Calculated properties

compound & symmetry & system & theory & surface energy [J/m²] \\
\hline
HgPb$_2$Br$_4$(001) & No. 12 & 14.4 Å film & PET-MAD-S 1.6 (machine-learned potential) & 0.1 \\